We ran r²SCAN + transition-state theory with r²SCAN vibrations on adsorbed atomic Rh on the Rh/Si-terminated surface of (100)-oriented B20 RhSi (unreconstructed surface, lowest-energy termination) (remark: this method missed its lab check on pure metals' adatoms; a lower path may exist) and found that its log10 of the defect's own diffusion coefficient in cm²/s at 300 °C (along the slower of two perpendicular surface axes) is -16.0, its log10 of the surface mass-transport diffusivity δD in cm³/s at 100 °C (along the slower of two perpendicular surface axes, stoichiometric crystal) is -47.7, its log10 of the surface mass-transport diffusivity δD in cm³/s at 300 °C (along the slower of two perpendicular surface axes, stoichiometric crystal) is -34.6 and its log10 of the surface mass-transport diffusivity δD in cm³/s at 400 °C (along the slower of two perpendicular surface axes, stoichiometric crystal) is -31.0.
We ran RPBE + transition-state theory with r²SCAN vibrations on the Zr adatom on Si/Zr-terminated CrB-type ZrSi(001) (ideal cut) (remark: the same calculation in r2SCAN missed its lab check on pure metals' adatoms; its lowest form is Zr on Si's site plus Si adatom; this ideal face wouldn't be stable in equilibrium) and found that its log10 of the defect's own diffusion coefficient in cm²/s at 300 °C (along [100]) is -21.7, its log10 of the surface mass-transport diffusivity δD in cm³/s at 100 °C (along [100], stoichiometric crystal) is -60.4, its log10 of the surface mass-transport diffusivity δD in cm³/s at 300 °C (along [100], stoichiometric crystal) is -42.2 and its log10 of the surface mass-transport diffusivity δD in cm³/s at 400 °C (along [100], stoichiometric crystal) is -37.1.
We ran r²SCAN + transition-state theory with r²SCAN vibrations on a vacant Cu site on the (100) surface of C2/m-phase CuAl with mixed Al/Cu termination (ideally cut slab, termination of lowest surface energy, bulk cell with β = 125°) (remark: this method missed its lab check on pure metals' adatoms; a lower path may exist; this ideal face wouldn't be stable in equilibrium) and found that its log10 of the defect's own diffusion coefficient in cm²/s at 300 °C (across [0-10]) is -16.7.
When hafnium-on-silicon-site plus silicon monovacancy pair in HfSi (hafnium monosilicide) (space group Pnma) is calculated with RPBE + transition-state theory with r²SCAN vibrations (remark: the same calculation in r2SCAN missed its lab check on diffusion in compounds), the log10 of the defect's own diffusion coefficient in cm²/s at 300 °C (along a) is -28.7.
When the Ni vacancy on Si-terminated fluorite NiSi2(311) (unreconstructed surface, lowest-energy termination) is calculated with r²SCAN + transition-state theory with r²SCAN vibrations (remark: this method missed its lab check on pure metals' adatoms; its lowest form is Si vacancy plus Si on Ni's site; a lower path may exist; a lower form of the defect may exist; may depend on the cell's size; this ideal face wouldn't be stable in equilibrium), the log10 of the defect's own diffusion coefficient in cm²/s at 300 °C (along [0-11]) is -16.8.
We ran PBEsol + transition-state theory with r²SCAN vibrations on tungsten-on-aluminum-site plus aluminum monovacancy pair in Al<sub>5</sub>W intermetallic (space group P6<sub>3</sub>22) (remark: the same calculation in r2SCAN missed its lab check on diffusion in compounds; a lower path may exist) and found that its log10 of the defect's own diffusion coefficient in cm²/s at 300 °C (in the basal plane) is -19.0.
We ran r²SCAN + transition-state theory with r²SCAN vibrations on an adatom of silicon on the Si–Ti-terminated (010) facet of TiSi in the FeB structure (unreconstructed surface) (remark: this method missed its lab check on pure metals' adatoms; this ideal face wouldn't be stable in equilibrium) and found that its log10 of the defect's own diffusion coefficient in cm²/s at 300 °C (along [001]) is -17.6.
We ran PBEsol + transition-state theory with r²SCAN vibrations on the Mo adatom on Mo/Si-terminated A15 Mo3Si(211) (unreconstructed surface, lowest-energy termination) (remark: the same calculation in r2SCAN missed its lab check on pure metals' adatoms; this ideal face wouldn't be stable in equilibrium) and found that its log10 of the defect's own diffusion coefficient in cm²/s at 300 °C (across [01-1]) is -15.5, its log10 of the surface mass-transport diffusivity δD in cm³/s at 100 °C (across [01-1], stoichiometric crystal) is -41.9, its log10 of the surface mass-transport diffusivity δD in cm³/s at 300 °C (across [01-1], stoichiometric crystal) is -30.8 and its log10 of the surface mass-transport diffusivity δD in cm³/s at 400 °C (across [01-1], stoichiometric crystal) is -27.7.